{"compound": "solid Hf(C13H21)(Me)3 (C13H21 has SMILES CC(C)(C)c1cc[c-](C(C)(C)C)c1)", "system": "molecular crystal, space group P21/c, 4 formula units per primitive cell", "method": "rev-vdW-DF2", "mean distance between bonded hafnium and carbon atoms [Å]": 2.405, "shortest intermolecular carbon–hydrogen contact distance [Å]": 2.53, "minimum intermolecular H–H distance [Å]": 2.13, "minimum intermolecular C–C distance [Å]": 3.62}